DFT results

According to r2SCAN+rVV10, Bi2 Ga4 O10 (space group P21/c, no. 14) has a ΔHf of -1.74 eV per atom.
According to r²SCAN, the (111) surface of Fe6 La4 O15 (space group Cm, no. 8) (remark: may be polar) has a surface formation energy of 1.07 J/m².